1. otherwise hydrogen-terminated Si(110) surface, reaction Cl* + H* → HCl(g) (recombinative desorption) at two top atoms that face each other across a trough (Si-Cl and Si-H), 1.25 nm² cell: r2SCAN+rVV10 Cl-H distance at the transition state (a bond that the reaction forms) 1.38 Å, Si-H distance at the transition state (a bond that the reaction breaks) 2.05 Å, Si-Cl distance at the transition state (a bond that the reaction breaks) 3.17 Å, lower bound on the transition state's imaginary frequency 350 cm-1